Calculated properties

TM predicts that Mg2Pb (Fm-3m) has a density of electronic states g(E) within roughly 0.4 eV on either side of the Fermi level of 0.152 states/eV per atom.

DFT-PBEsol gives monoclinic Au4Cu2Zn3 (010) (C2/m) (film thickness 7.6 Å) a calculated energy gap of 0.00 eV.

DFT-HSE06 gives triclinic AlZn5SeTe5 (P1) (widely separated impurity pair) (remark: doubtful: it includes the strain energy of another functional's geometry) a pair interaction energy (negative = attractive) of 0.130 eV.

DFT-HSE06 predicts that half-Heusler ZrRuSb has a density of electronic states g(E) within roughly 0.2 eV on either side of the Fermi level of 1.090 states/eV per atom and an average electron speed at the Fermi level of 3.441 10⁵ m/s.

DFT-r2SCAN predicts that a freestanding sheet of monoclinic NbW3S8 (Pm) (1-layer) has a density of electronic states g(E) within roughly 0.2 eV on either side of the Fermi level of 0.265 states/eV per atom.

r²SCAN+rVV10 gives orthorhombic CrRh5 (010) (Cmmm) (film thickness 11.2 Å) a density of electronic states g(E) within roughly 0.2 eV on either side of the Fermi level of 1.115 states/eV per atom, a spin polarization near E_F of 27.44 % and a maximum local spin moment of 2.613 μB.

DFT (LDA) gives the (111) surface of Cu3Si (Pm-3m) (8.3 Å film) a density of electronic states g(E) within roughly 0.2 eV on either side of the Fermi level of 0.345 states/eV per atom.

DFT (LDA) predicts that a thin film exposing the (001) face of Mn2Zn5 (~10 Å slab cut parallel to {11-23} of the hexagonal parent structure, with Cr occupying the outermost Mn sites) has a net spin moment of 0.92 Bohr magnetons per atom.

DFT-PBEsol predicts that a neutral strontium vacancy (VSr) (site 2 of 5) in tetragonal Sr14CaMg (P4/mmm) (32-atom supercell, referenced to the pure elements) has a defect formation enthalpy ΔH_f of 1.01 eV.

HSE03 predicts that a neutral ruthenium vacancy (VRu) (site 3 of 5) in monoclinic Ru5Rh4Pt (Pm) (40-atom host supercell) has a density of electronic states g(E) within roughly 0.4 eV on either side of the Fermi level of 0.973 states/eV per atom.

DFT-HSE06 gives tetragonal Au6CuIn2 (001) (P4_2/mnm) (film thickness 8.0 Å) a calculated energy gap of 0.00 eV.

DFT-HSE06 gives monoclinic Sc5S2 (001) (C2/c) (film thickness 9.3 Å) (remark: doubtful: it includes the strain energy of another functional's geometry) a surface energy of 1.31 J/m².

r²SCAN+D3(BJ) gives a freestanding sheet of monoclinic HfZrVS6 (Cm) (1-layer) an EA of 6.09 eV.

PET-MAD-S 1.6 (machine-learned potential) gives tetragonal CsRbH2Cl4 (I422) a minimum optical phonon frequency ω_min at the Γ point (imaginary modes negative) of 38.12 cm⁻¹.

PET-MAD-S 1.6 (machine-learned potential) predicts that a hafnium-on-zirconium substitution (HfZr) in rhombohedral ScZr3O (R-3m) (sublattice concentration 1/21) has a substitutional energy of 0.18 eV.

DFT-HSE06 predicts that the (110) surface of Rb2TcCl2I4 (C2/m) (12.2 Å film) (remark: doubtful: the run may have ended in a false, metastable or unconverged electronic or spin state) has a work function Φ of 5.70 eV.

DFT (LDA) gives monoclinic Sn3Ge2 (Cm) a bulk modulus of 64 GPa.

r²SCAN+D3(BJ) gives tetragonal Sc4CS3 (100) (I4/mmm) (film thickness 10.1 Å) a calculated energy gap of 0.00 eV.

HISS predicts that rhombohedral AgSnBi (R-3m) has a density of electronic states g(E) within roughly 0.4 eV on either side of the Fermi level of 0.212 states/eV per atom.

DFT-HSE06 gives an antimony-on-nitrogen substitution (SbN) (site 4 of 6) in monoclinic AlB2N3 (Pm) (sublattice concentration 1/36) (remark: doubtful: it includes the strain energy of another functional's geometry) a substitutional energy of 10.09 eV.

DFT-r2SCAN gives tetragonal PrCu9Cd2 (P4/mbm) a density of electronic states g(E) within roughly 0.4 eV on either side of the Fermi level of 0.559 states/eV per atom, a spin polarization near E_F of 32.79 % and a maximum local spin moment of 2.011 μB.

MS-PBEl gives a neutral arsenic vacancy (VAs) (site 3 of 3) in trigonal In5AlAs6 (P31m) (36-atom supercell, referenced to the pure elements) (remark: doubtful: it includes the strain energy of another functional's geometry) a defect formation enthalpy ΔH_f of 2.34 eV.

HSE12s gives cubic Na2PdH6 (111) (Fm-3m) (film thickness 16.7 Å) a calculated energy gap of 4.08 eV.

MS-B86bl predicts that orthorhombic RuCo4Al2Si3 (Amm2) has a density of electronic states g(E) within roughly 0.4 eV on either side of the Fermi level of 0.239 states/eV per atom, a spin polarization near E_F of 50.33 % and a maximum local spin moment of 0.796 μB.

PET-OMat-S (machine-learned potential) predicts that orthorhombic FeIr3Zn2 (010) (Cmmm) (film thickness 6.3 Å) has a surface energy of 2.08 J/m².

DFT-HSE06 gives a neutral palladium vacancy (VPd) in orthorhombic TiPtPd (Pnma) (24-atom host supercell) a density of electronic states g(E) within roughly 0.4 eV on either side of the Fermi level of 0.473 states/eV per atom.

DFT-PBEsol gives the (100) surface of SrMg2PtGe (I4mm) (6.6 Å film) a work function Φ of 3.34 eV.

r²SCAN+SOC predicts that cubic MgAg2Zn (Fm-3m) (remark: doubtful: it includes the strain energy of another functional's geometry) has a heat of formation of -0.13 eV/atom.

PET-OMat-S (machine-learned potential) predicts that rhombohedral MoCo3Ge4 (R3) has a heat of formation of -0.12 eV/atom.

DFT (LDA) gives a neutral hydrogen vacancy (VH) (site 1 of 4) in monoclinic ZnN2H4Te (P2_1) (32-atom host supercell) a net spin magnetic moment per cell of 1 μB and a maximum local spin moment of 0.397 μB.

DFT-r2SCAN predicts that orthorhombic NiSbO2 (C222_1) has a density of electronic states g(E) within roughly 0.2 eV on either side of the Fermi level of 0.134 states/eV per atom, a spin polarization near E_F of -60.05 % and a maximum local spin moment of 1.017 μB.

DFT-HSE06 predicts that cubic Rb6TeSF2 (Fm-3m) has a heat of formation of -1.72 eV/atom.